| compound | space group | case | method | calculated smallest valence-to-conduction band gap at the same k-point [eV] | experiment |
|---|---|---|---|---|---|
| PbSe | Cmcm | sheet, 2 layers | rev-vdW-DF2 | 1.071 | bulk PbSe (rocksalt, Fm-3m): smallest direct gap 0.29 eV (300 K, direct) |
| (112̄0)-oriented CuPt-ordered GaInP₂ surface | R3m | t_film = 6.1 Å | HSE06@PBE | 1.417 | bulk GaInP2 (CuPt-ordered, R3m): band gap 1.8 eV (298 K, spontaneously ordered sample, approximate value) |